Simulation summary

Within RPBE//rev-vdW-DF2, Mo(CH₂CHCHCH₂)₃ adsorbed on CO-precovered Mo(110) with 9.1 CO per nm² (surface cell area 1.75 nm²) (remark: the same calculation in rev-vdW-DF2 missed its lab check on clean surfaces; the program warned about an electronic state; includes a transfer of charge that depends on the cell, and is probably overstated; an adsorbed state may be short-lived; it binds differently on the clean surface) is found to have a ΔΔE_ads vs. clean surface (positive = weaker binding) of 3.11 eV.
Within rev-vdW-DF2, an ordered monolayer of the thiol C18H38S (R-SH → RS* + H*, R = octadecyl, H* on a surface anion) on bare rutile GeO2(110) (3.74 molecules per nm², 2 per cell) (remark: this kind of calculation missed its lab check; sensitive to the slab's thickness) is found to have a monolayer thickness d between the uppermost atoms of the uncoated substrate and of the molecules, neglecting H of 16.0 Å.
Within DFT-HSE06, the Zn_{Al} defect in ordered In₀.₅Al₀.₅P [P4̄m2] (remark: may be too deep; not checked against measurements) is found to have a charge-state transition level (0/-1) referenced to the VBM of 0.19 eV and a charge-state transition level (0/-1) under the CBM of 2.07 eV.
Within DFT-r2SCAN, a Zn atom (bonded to 4 O; to 3 O without the defect; 3.40 Å from the defect) at an O vacancy with one H 2.4 Å away (charge -1; as H on metal; the missing O was bonded to 1 In, 1 Ga and 2 Zn; the metals nearest to the vacant site are Zn at 1.5 Å, Zn at 1.6 Å, In at 2.0 Å, Ga at 3.0 Å and Ga at 3.6 Å) in amorphous phase of In-Ga-Zn-O with 1:1:2 cation stoichiometry (remark: not checked against measurements; a learned potential made the glass; it may ionize in a larger cell; metals trap two of the electrons, and in HSE06 such forms are almost never as stable as charge +1; includes a lasting rearrangement of the glass; without the cell's charged background, about 0.2 eV higher per unit of positive charge; with the core hole its sign may differ) is found to have an initial-state contribution to the Zn 1s binding energy shift from the average over Zn atoms in the defect-free film of 0.15 eV and an initial-state Zn 1s core-level binding energy shift relative to the same atom in the defect-free structure of -0.20 eV.
Within DFT-r2SCAN, Ge diffusing interstitially in monoclinic zirconium(IV) oxide [P2₁/c] (path: the lowest for long-range travel within one plane, charge 0) (remark: a rival form or path lies close; not checked against measurements) is found to have a migration energy E_m at ΔV/V_0 = -1.5% (hydrostatic) of 2.845 eV, a migration energy E_m at ΔV/V_0 = +1.5% (hydrostatic) of 2.436 eV, a migration barrier E_m (ε_biaxial = -2%, (001) plane) of 2.213 eV, a migration barrier E_m (ε_biaxial = +2%, (001) plane) of 2.933 eV, an activation energy for migration with uniaxial stress along [100] giving -1% strain of 2.653 eV and an activation energy for migration with uniaxial stress along [100] giving +1% strain of 2.620 eV.
the transfer of one chlorine atom from SiH₂Cl₂* to the surface, leaving SiH₂Cl*, on NiSi(111) (Ni/Si-terminated, 8.6 preadsorbed CO/nm²) (surface cell area 1.16 nm²) was studied in optB88-vdW//rev-vdW-DF2 (remark: the same calculation in rev-vdW-DF2 missed its lab check on clean surfaces' barriers; the surface itself rearranges; the barrier may be too high, as the path starts above the reactants' lowest state; the layer rearranges into a higher form than its reference, and a lower one may exist), where its forward activation barrier from the adsorbed reactant equals 3.26 eV.
the first transition state in the aqueous cleavage of the Si-Si bond of SiF3-SiH2CH3 (a cluster model of carbon-doped silicon) by HF2⁻ (3 further explicit waters, etchant at 1 mol/L, associative path; at this point: Si-F forms) was studied in B3LYP-D4/C-PCM, where its interatomic distance r(Si-Si) for the bond to the departing group equals 2.333 Å, its abs(ν_imag) equals 119 cm-1, its internuclear distance of the nascent Si–F bond equals 2.299 Å and its angle between the incoming and leaving groups at the reaction center equals 79 deg.
Within r2SCAN with HSE06 band edges, Ni on Si's site in diamond cubic Si [Fd-3m] (remark: this method missed its lab check) is found to have a max. stable charge state q of 1 e.
An In atom (bonded to 5 O; to 6 O without the defect; 2.89 Å from the defect) at an O vacancy (charge 0; the missing O was bonded to 1 In and 2 Ga; nearest metals Ga at 1.5 Å, Ga at 1.8 Å, In at 2.9 Å, In at 2.9 Å and Zn at 3.2 Å) in amorphous phase of In-Ga-Zn-O with 1:2:1 cation stoichiometry was studied in HSE06 on r2SCAN geometries (remark: such values missed their lab check, which had only other elements; a learned potential made the glass), where its ¹¹⁵In quadrupolar coupling constant C_Q equals 352 MHz.
Within PBE0-D3(BJ)//ωB97X-D3(BJ), the abstraction SiH₂Cl₂(g) + F(g) → SiHCl₂(g) + HF(g) is found to have an enthalpy change of the reaction at 298 K of -185.4 kJ/mol.
The Ca_{Al}-Ga_{Al} complex in alpha-aluminum(III) oxide (charge 0, spin 1/2, about C1 symmetry, nucleus: O with 2 Al at 1.87 to 1.93 Å, 1 Ga at 1.93 Å and 1 Ca at 2.15 Å, 2.18 Å from the atom with the most spin) was studied in PBEsol on HSE06 geometries, where its Fermi contact hyperfine coupling a_iso of ¹⁷O equals -40.4 MHz, its ¹⁷O anisotropic HFCC A_aniso (A∥ = A_iso + 2A_aniso) equals -52.1 MHz, its quadrupolar coupling constant χ of oxygen-17 equals -3.78 MHz and its ∫(ρ↑ − ρ↓) dV over the atom's Voronoi cell equals 0.323 electrons.
The etch step *TaF4 + *F → TaF5(g) (the Ta is an adatom, and takes F from the terrace) on F-covered Ta(110) (0.8 F atoms per nm² on the terrace) (1.23 nm² surface cell) was studied in r2SCAN+rVV10 (remark: other bonds change too), where its interatomic Ta-F distance in the activated complex (bond made by the reaction) equals 2.25 Å, its length of the shortest of 3 scissile Ta-F bonds in the transition-state geometry equals 2.28 Å, its Ta–F separation at the saddle point (longest of 3 bonds broken in the reaction) equals 4.02 Å and its lower bound on the magnitude of the transition-state imaginary frequency equals 30 cm-1.
an O vacancy with added NH near the interface of orthorhombic HfO₂(100) on amorphous SiO₂ (0.3 Å from interface 1, on the orthorhombic HfO₂ side) was studied in HISS (remark: one site in one model; a metastable level in HSE06; the same calculation in HSE06 missed its lab check), where its ε(+1/0) above the valence band of orthorhombic-phase HfO₂ equals 1.62 eV.
A Zn atom (bonded to 5 O; 2.74 Å from the defect) at interstitial H (charge -1; as a hydroxyl; nearest metals Ga at 2.1 Å, Ga at 2.3 Å, In at 2.4 Å, Zn at 2.7 Å and Zn at 3.2 Å) in amorphous phase of In-Ga-Zn-O with 2:3:1 cation stoichiometry was studied in DFT-r2SCAN (remark: not checked against measurements; a learned potential made the glass; the structure isn't a minimum in HSE06; metals trap two of the electrons, and in HSE06 such forms are almost never as stable as charge +1; without the cell's charged background, about 0.2 eV higher per unit of positive charge; with the core hole its sign may differ), where its initial-state contribution to the Zn 1s binding energy shift from the average over Zn atoms in the defect-free film equals -0.16 eV and its initial-state Zn 1s core-level binding energy shift relative to the same atom in the defect-free structure equals 0.14 eV.
In-As bond oxidation in an aqueous medium with Cl₂ as the oxidizing agent (InAs represented by an In(OH)₂(H₂O)-AsH₂ cluster) (3 extra explicit H2O, [etchant] = 1 M, multistep oxidation pathway) was studied in r2SCAN-D4/SMD//B3LYP-D4 (remark: this method missed its lab check; no saddle was found, so a constrained structure stands in for it; includes the metal's uptake of water; the metal may hold too few waters), where its free energy of the second transition state (formation of the As–O bond) relative to the isolated reactants at 25 °C equals -251.3 kJ/mol and its relative Gibbs energy of TS3 (In-As scission, 25 °C, separated reactants = 0) equals -250.4 kJ/mol.
Within DFT-HSE06, missing O atom near the interface of a GeO₂ film on Ge(001) (depth 4.8 Å in a-GeO₂ from interface 1, site with 2 Ge bonds, Fermi level at the Ge valence-band maximum, referenced to O₂ molecules) (remark: one site in one model; not checked against measurements) is found to have a formation energy of the defect with charge q = +1 of 3.95 eV, a formation energy of the defect with charge q = 0 of 3.54 eV and a formation energy of the defect with charge q = -1 of 4.84 eV.
Within LAK on r2SCAN geometries, a Zn atom (bonded to 4 O; 4.00 Å from the defect) at interstitial H (charge -1; as a hydroxyl; nearest metals Zn at 2.2 Å, Zn at 2.3 Å, Zn at 2.3 Å, Zn at 2.4 Å and Zn at 2.5 Å) in amorphous GaZnO_x (Ga/Zn = 1/5) (remark: such values missed their lab check; a learned potential made the glass; it may ionize in a larger cell; metals trap two of the electrons, and in HSE06 such forms are almost never as stable as charge +1) is found to have a C_Q (e²qQ/h) of ⁶⁷Zn of -24.4 MHz.
Within PBE0-D3(BJ)/SMD//B3LYP-D4, OH⁻ attack on a SiF₃-NHBH₂ cluster representing SiBN with Si–N bond rupture in aqueous medium (3 extra explicit H2O, [etchant] = 1 M, associative pathway) (remark: this method missed its lab check) is found to have a reactant-complex free energy at 25 °C, referenced to the free reactants of 25.4 kJ/mol, a Gibbs free energy of the first transition state (Si-O bond formation and H transfer) relative to the separated reactants at 25 °C of 38.3 kJ/mol, a G_rel of the intermediate (adduct, 25 °C, separated reactants as reference) of -68.0 kJ/mol, a Gibbs free energy of TS2 (Si–N bond cleavage with 2 H transfers) relative to the separated reactants at 25 °C of 20.9 kJ/mol and a G_rel of the product complex (25 °C, reference: infinitely separated reactants) of -110.9 kJ/mol.
Within harmonic transition-state theory on r2SCAN+rVV10//rev-vdW-DF2, the Langmuir–Hinshelwood step CH₃CH₂OH* + F* → CH₃CH₂O* + HF* on the (111) surface of Rh precovered with 9.9 F per nm² (surface cell area 1.01 nm²) (remark: the same calculation in rev-vdW-DF2 missed its lab check on clean surfaces' barriers; the slab's lower magnetic state isn't used) is found to have a log₁₀(k_1/s⁻¹), forward step, per site with θ = 1 for each adsorbed reactant, T = 200 °C of 5.0, a log₁₀(k_1/s⁻¹), forward step, per site with θ = 1 for each adsorbed reactant, T = 300 °C of 6.3 and a log₁₀(k_1/s⁻¹), forward step, per site with θ = 1 for each adsorbed reactant, T = 400 °C of 7.3.
Within DFT-r2SCAN, an extra W atom in amorphous SiOₓ with x = 1.5 (charge +2, mean over cells' lowest sites) (remark: the glass is a bond-switching model) is found to have a total magnetic moment of 2 Bohr magnetons.
the reaction Ta(CH3O)5(NH2)* → Ta(CH3O)5(NH)* + H* on N-terminated ε-TaN(10-11) was studied in optB88-vdW//rev-vdW-DF2 (remark: the same calculation in rev-vdW-DF2 missed its lab check), where its forward activation barrier from the adsorbed reactant equals 1.27 eV.
Within r2SCAN on r2SCAN+rVV10 geometries, an O atom (in C5H10O2; bonded to C, and to Si of the surface) of reacted tBuCOOH (turned into C6H13O2 (with CH3 from the slab, on Si)) on amorphous SiO₂ surface with OSiMe3 and OH densities of 2.1 and 2.1 nm⁻², respectively (0.69 nm⁻² coverage) (remark: one small patch, and a learned potential made the glass; the surface is metastable, as it has a lower form; other products may be lower) is found to have a net Bader charge of the oxygen atom in the ground state of -1.41 e, a QTAIM charge of O in the presence of the core hole, including the hole's charge of -0.80 e and a screening electrons gained by the adsorbate with the core hole (Bader count, which overstates charge transfer) of 0.31.
F-doped GaN (P63mc, 1.39% of N sites substituted, 6.1×10²⁰ cm⁻³) (neutral dopants repeated periodically, r2SCAN lattice constants of the undoped host, site symmetry m (C_s), SOC neglected) was studied in LAK on r2SCAN geometries (remark: not checked against measurements; another form is close in energy, and other methods may prefer it; other states lie between the host-like edges), where its calculated lowest unoccupied minus highest occupied band energy in the doped supercell over the k-point set equals 1.483 eV.
Within RPBE on r2SCAN geometries, Ga migration by the vacancy mechanism in OsAl [Pm-3m] (on Al's site, paired with a vacancy of Al, rich limits set by the pure elements or spontaneous vacancies, ignoring other compounds) (remark: the same calculation in r2SCAN missed its lab check; an upper bound; diffusion in real samples may be far faster) is found to have an activation energy for diffusion including vacancy formation in the osmium-rich limit of 5.46 eV and an activation energy for diffusion including vacancy formation in the aluminum-rich limit of 6.18 eV.
The N_{O}-V_{O} complex in beta-gallium sesquioxide (O sites with 4 Ga ligands, mean bond length 2.01 Å, and 3 Ga ligands, mean bond length 1.87 Å, net spin moment 1 μB when the charge is +2 and 0 μB when it is +1, metastable geometry at charge +1) was studied in DD-r2SCAN (remark: such values missed their lab check), where its vertical transition energy for radiative electron capture, initial charge state +2 equals 1.25 eV and its E_abs for electron photoemission to the conduction band from q = +1 (vertical) equals 3.58 eV.
The Zr_{Al} defect in ordered In₀.₂₅Al₀.₇₅P [P4̄3m] (ordered alloy, under the most favorable growth conditions for the defect, Δμ_Zr = -2.37 eV and Δμ_Al = -0.74 eV relative to the elemental phases) was studied in r2SCAN with HSE06 band edges (remark: not checked against measurements), where its E_form at the VBM (q = +1) equals 0.89 eV, its E_form at the VBM (q = -1) equals 5.07 eV and its defect formation energy E^f for a mid-gap Fermi level equals 2.09 eV.
Y diffusing by the vacancy mechanism in ruthenium monosilicide [Pm3̄m] (Ru-site substitutional–vacancy pair, vacancy also on the Ru site) was studied in PBEsol on r2SCAN geometries (remark: not checked against measurements; may not be converged with the cell's size; the host rearranges differently round the pair and the lone vacancy), where its binding energy of the solute–vacancy pair (positive values mean binding) equals 0.53 eV.
Within DFT-PBEsol, zirconium [P6₃/mmc] (pure shear stress on the (0001) plane in the [11̄00] direction) (remark: the same calculation in r2SCAN missed its lab check) is found to have an ideal shear strength (first maximum of the true stress) of 2.55 GPa.
adsorbed CCHCHCHCC on Ir(100) was studied in optB88-vdW//rev-vdW-DF2 (remark: the same calculation in rev-vdW-DF2 missed its lab check), where its formation energy with CH₄(g) and H₂(g) as reference states equals 5.80 eV.
interstitial F at the coincidence interface of C54 TiSi2(001) with two sheets of graphene (1 solute/0.59 nm², 1:4 surface cells, twisted by 0.1°, graphene strained by -2.8% and -3.4% in plane, shortest axis a and longest c) was studied in rev-vdW-DF2 (remark: the same calculation in r2SCAN missed its lab check; an idealized interface, with no sites tried inside the graphene; the fracture surfaces are metastable), where its change in ideal work of separation per segregant atom, Rice-Wang thermodynamic model, segregant on the TiSi₂ fracture surface (negative if embrittling) equals -1.03 eV.
A Ga atom (bonded to 4 O; 3.34 Å from the defect) at interstitial H (charge +1; as a hydroxyl; nearest metals Ga at 2.4 Å, Ga at 2.4 Å, Ga at 2.6 Å, Ga at 2.9 Å and Ga at 2.9 Å) in amorphous GaZnO_x (Ga/Zn = 2/1) was studied in DFT-r2SCAN (remark: such values missed their lab check; a learned potential made the glass; includes a lasting rearrangement of the glass), where its ⁷¹Ga quadrupole coupling constant (C_Q) equals -17.4 MHz and its η (EFG) equals 0.63.
Within r2SCAN-D4//ωB97X-D3(BJ), the reactant complex of the gas-phase ligand exchange WO2Cl2 + Al(N(CH3)2)3 → WO2(N(CH3)2)Cl + Al(N(CH3)2)2Cl (singlet) (remark: not checked against measurements) is found to have a relative enthalpy at 298 K (vs. separated reactants) of -162.9 kJ/mol.